Calculated properties

ceria (CeO2) in Fm-3m, Er on Ce's site by DD-RSH-CAM => nearest-neighbour Er–O distance, charge state +3 2.19 Å, off-center displacement of Er (charge state +3) 0.41 Å, nearest-neighbour Er–O distance, charge state +2 2.20 Å, off-center displacement of Er (charge state +2) 0.37 Å, nearest-neighbour Er–O distance, charge state +1 2.25 Å, off-center displacement of Er (charge state +1) 0.26 Å